First-principles data

When the initial uptake of bis(ethylcyclopentadienyl)ruthenium after the inhibitor bis(dimethylamino)dimethylsilane (100 Pa; a full layer wherever it stays) on clean TiN(100) vs. amorphous Si₃N₄ (4.3 NH₂/nm², 4.3 NH/nm²) (precursor partial pressure 10 Pa) is calculated with transition-state theory on r2SCAN+rVV10 (no better than guessing on published processes) (remark: this method missed its lab check on sticking probabilities; first steps on ideal surfaces, not a film's selectivity; one patch of a glass that a learned potential made; the limits are for a further step that takes 1 s or no time; the slab has a lower form; this approach missed its lab check on selectivity; uptake on Si3N4 is rough; uptake on TiN(100) is rough), the lower limit of the base-10 logarithm of the rate of uptake on TiN(100) relative to that on Si₃N₄ at 350 °C is 11.4 and the upper-bound log10 uptake-rate ratio TiN(100)/Si₃N₄ at 350 °C is 15.0.